Computed values

bare ruthenium(0001) versus amorphous HfO2, OH coverage 6.7 nm⁻², initial uptake of (cyclopentadienyl)tris(dimethylamido)hafnium after the inhibitor C6H6 (100 Pa; a full layer wherever it stays), precursor partial pressure 10 Pa
functional: transition-state theory on optB88-vdW//r²SCAN+rVV10 (no better than guessing on published processes)
remark: r2SCAN+rVV10 missed its lab check on sticking probabilities; first steps on ideal surfaces, not a film's selectivity; one patch of a glass that a learned potential made; this approach missed its lab check on selectivity; uptake on Ru(0001) is rough
base-10 logarithm of the uptake rate on Ru(0001) relative to HfO2 at 150 °C: -16.1